Co3NiSi4 (R3), under biaxial strain of +1.5% in the (0001) plane
functional: DFT (r2SCAN)
DOS near E_F (about ±0.2 eV): 0.389 states/eV per atom

HfTiNb2N4 (P2/m)
functional: LAK
DOS near E_F (about ±0.2 eV): 0.392 states/eV per atom